Computed values

Within r²SCAN, Nb3WSe8 [Cm] (remark: doubtful: it includes the strain energy of another functional's geometry) is found to have a formation energy of -0.89 eV per atom.

Fe₅MnNi₆ [C2/m] was studied in PET-OMat-S (machine-learned potential), where its formation energy equals -0.05 eV per atom.

TaIr2 [Cmmm] was studied in GGA-PBEsol, where its formation energy equals -0.66 eV per atom.

Pb₆Se₅Te [C2/m] was studied in PET-OMat-S (machine-learned potential), where its formation energy equals -0.54 eV per atom.

Within LDA, SnGe2 [Imma] (remark: doubtful: it includes the strain energy of another functional's geometry) is found to have a formation energy of 0.05 eV per atom.

Cu₂S₃Sn [Fdd2] was studied in PET-OMat-S (machine-learned potential), where its formation energy equals -0.34 eV per atom. In experiments on Cu2S3Sn (phase not stated), the formation enthalpy is -263.79 kJ/mol (298 K, from measured reaction enthalpy plus reference data).

AlGaGe₂Se₂ [P2/m] was studied in LDA, where its formation energy equals -0.44 eV per atom.

Within LDA, MoSeTe₃Ti [C2/m] (remark: doubtful: it includes the strain energy of another functional's geometry) is found to have a formation energy of -0.50 eV per atom.

Within r²SCAN+SOC, Sc₂SnZn₂ [P4/mbm] (remark: doubtful: it includes the strain energy of another functional's geometry) is found to have a formation energy of -0.51 eV per atom.

Within r²SCAN+SOC, Si₂V₂W [P4/mbm] (remark: doubtful: it includes the strain energy of another functional's geometry) is found to have a formation energy of -0.40 eV per atom.

V5Ga2Si [I4/mcm] was studied in r²SCAN, where its formation energy equals -0.33 eV per atom.

eta-carbide-type Cu₂OTi₄ was studied in TM (remark: doubtful: it includes the strain energy of another functional's geometry), where its formation energy equals -0.92 eV per atom.

Within GGA-PBEsol, LiTbSe2 [R-3m] is found to have a formation energy of -1.69 eV per atom.

An ultrathin sheet of BiSb₃SeTe₅ [Cm] (1-layer) was studied in r²SCAN+D3(BJ), where its formation energy equals -0.12 eV per atom.

PbS₅Sn₄ [I4] was studied in GGA-PBEsol, where its formation energy equals -0.48 eV per atom.

Within rMS-RPBEl, 1T''-Te₂V (remark: doubtful: it includes the strain energy of another functional's geometry) is found to have a formation energy of -0.36 eV per atom.

Y2AuAg3 [P4mm] was studied in PET-OMAD-S (machine-learned potential), where its formation energy equals -0.49 eV per atom.

AsHfPZr [R3m] was studied in r²SCAN, where its formation energy equals -1.40 eV per atom.

Within r²SCAN, C₄Nb₂TaW [R3m] is found to have a formation energy of -0.48 eV per atom.

Al₂As₃In₃Sb₂ [Imm2] was studied in r²SCAN, where its formation energy equals -0.35 eV per atom.

Within r²SCAN+D3(BJ)-ATM, BiNSr₂Zn [P2₁/m] is found to have a formation energy of -0.86 eV per atom.

Within r²SCAN+SOC, K₂PdSe₂ [Cmc2₁] is found to have a formation energy of -1.04 eV per atom.

C₇Nb₃Ta₄ [R3̄m] was studied in r²SCAN+SOC, where its formation energy equals -0.72 eV per atom.

La₄PtSeTe₂ [Imma] was studied in PET-MAD-S 1.6 (machine-learned potential), where its formation energy equals -1.81 eV per atom.

NbPt₃ [I4/mmm] was studied in r²SCAN+SOC (remark: doubtful: it includes the strain energy of another functional's geometry), where its formation energy equals -0.68 eV per atom.

CdHgZn3Te5 [Cm] was studied in r²SCAN, where its formation energy equals -0.48 eV per atom.

Within SevenNet-0 (machine-learned potential), Ba2TiRuO6 [Fm-3m] is found to have a formation energy of -2.46 eV per atom.

RbS₄TlY₂ [P6̄m2] was studied in r²SCAN+SOC (remark: doubtful: it includes the strain energy of another functional's geometry), where its formation energy equals -1.95 eV per atom.

YHBrI [P63mc] was studied in PET-OMat-S+D3(BJ) (machine-learned potential), where its formation energy equals -1.65 eV per atom.

An ultrathin sheet of S₂SnTe₂Zr [Pm] (1-layer) was studied in SOGGA (remark: doubtful: it includes the strain energy of another functional's geometry), where its formation energy equals -0.67 eV per atom.

Within MACE-MPA-0 (machine-learned potential), AlCdInO₄ [Imma] is found to have a formation energy of -2.06 eV per atom.

Mo₂Ta₂W₃ [C2/m] was studied in r²SCAN+SOC, where its formation energy equals -0.11 eV per atom.